Simulation summary

orthorhombic IrRuPt2O8 (Immm, orthorhombic) was studied in HSE06 (remark: doubtful: the cells may be in different spin or electronic states, so their differences needn't come from the stated change), where its total magnetic moment per atom equals 0.08 μ_B/atom.
Within mTASK, Na3LiSr2O4 (Cm) (remark: doubtful) is found to have a hole conductivity effective mass (directional harmonic mean) of 2.967 m0.
monoclinic Cd5ZnSeS3Te2 (Cm, monoclinic) (-2% biaxial strain in the (010) plane) was studied in PBEsol, where its E_strain equals 5.119 meV per atom and its mean biaxial stress (tension positive) equals -1.466 GPa.
Within HISS, Y2C electride (R-3m) is found to have a calculated band-gap energy of 0.00 eV. Experimentally, Y2C (R-3m) has a band gap of 0 eV (metallic, no gap).
LaIrAsO (P4/nmm) was studied in r2SCAN+rVV10, where its density of electronic states g(E) within roughly 0.2 eV on either side of the Fermi level equals 0.283 states/eV per atom.
monoclinic CsLiMgO2 (C2/m, monoclinic) was studied in r²SCAN, where its enthalpy of formation equals -2.08 eV/atom.
rhombohedral TiTa3Zr2N6 (R32, rhombohedral) was studied in r²SCAN, where its enthalpy of formation equals -1.56 eV/atom.
Within GAM, rhombohedral K4BeAs2 (R-3m, rhombohedral) (remark: doubtful: it includes the strain energy of another functional's geometry) is found to have an enthalpy of formation of -0.13 eV/atom.